Simulation summary

crystal, case, theory, "d(Ge-Si) of the new bond, product [Å]", "d(Ge-H) of the new bond, product [Å]"
hydrogen-covered silicon (001) 2×1 surface, "reaction GeH2(g) + H* → GeH3* (insertion in a surface bond) at a surface Si atom, surface cell area 2.36 nm²", r2SCAN+rVV10, 2.37, 1.53